- monoclinic Tl$_{2}$Zn$_{2}$PuTe$_{4}$ (thallium zinc plutonium telluride) (C2/m): HSE06 computed band gap 0.00 eV
- monoclinic CaBi$_{2}$RuO$_{8}$ (calcium bismuth ruthenium oxide) (P2/m): HSE06 computed band gap 0.20 eV
- monoclinic SrNiCo$_{2}$F$_{8}$ (strontium nickel cobalt fluoride) (P2/m): r2SCAN+U net moment 0.00 μB per atom
- monoclinic C$_{2}$H$_{8}$CaN$_{8}$O$_{6}$ (C2/c): r2SCAN+rVV10 hole mass (along b) 6.4 m_e, hole mass (at 5° from the normal to the bc plane) 8.6 m_e, hole mass (at 5° from c) 25 m_e
- orthorhombic KTl$_{3}$Cl$_{4}$ (potassium thallium chloride) (Cmmm): r2SCAN+rVV10 nearest neighbours (K–Cl) 3.11 Å, nearest neighbours (Tl–Cl) 3.17 Å
- tetragonal Mo$_{3}$B$_{2}$ (molybdenum boride) (P4/mbm): r²SCAN electrons per atom (filled shells, Mo 4d) 5.1, band centre from the Fermi level (filled shells, Mo 4d) -3.63 eV, electrons per atom (filled shells, B 2p) 2.5, band centre from the Fermi level (filled shells, B 2p) -4.70 eV
- Na3YNp2Se6 (C2/m): r2SCAN+rVV10 electron mass (along b) 0.31 m_e, electron mass (at 7° from the normal to the bc plane) 0.51 m_e, electron mass (at 7° from c) 0.68 m_e
- monoclinic BaCa$_{5}$Te$_{6}$ (barium calcium telluride) (C2/m): r2SCAN+rVV10 elastic constant (C44) 31.8 GPa, elastic constant (C55) 32.3 GPa, elastic constant (C66) 24.9 GPa, elastic constant (C15) -10.1 GPa, elastic constant (C25) 9.8 GPa, elastic constant (C35) -0.2 GPa